Computed values

a monoclinic HfO2(100) slab (10.0 Å thick film) was studied in DFT-r2SCAN, where its surface energy equals 1.91 J/m².
an AlCu2Ti(10-10) slab (space group P6_3/mmc, #194) (3.5 Å thick film) was studied in DFT-HSE06 (remark: doubtful: it includes the strain energy of another functional's geometry), where its surface energy equals 2.12 J/m².
The (100) surface of Sr2CdAs2 (space group Cmc21) (6.6 Å film) was studied in DFT-r2SCAN, where its surface energy equals 0.95 J/m².
The (100) surface of CoAu2Zn5 (space group I4/mmm) (3.9 Å film) was studied in DFT (LDA) (remark: doubtful: it includes the strain energy of another functional's geometry), where its surface energy equals 1.80 J/m².
Within HSEsol, a Se(001) slab (space group Cmcm, #63) (11.3 Å thick film) (remark: doubtful: it includes the strain energy of another functional's geometry) is found to have a surface energy of -0.27 J/m². Experiment gives Se (P3121) a mean surface energy of 0.291 J/m² (sessile drop).
The (11-20) surface of Ti2GaC (space group R3m) (9.1 Å film) was studied in DFT-HSE06 (remark: doubtful: it includes the strain energy of another functional's geometry), where its surface energy equals 2.55 J/m².
Within DFT-r2SCAN, a NiCo2Fe(110) slab (space group P4mm, #99) (5.2 Å thick film) (remark: doubtful: it includes the strain energy of another functional's geometry) is found to have a surface energy of 2.48 J/m².
Within DFT-PBEsol, a MnK2Cl4Br2(101) slab (space group I4/mmm, #139) (17.0 Å thick film) is found to have a surface energy of 0.07 J/m².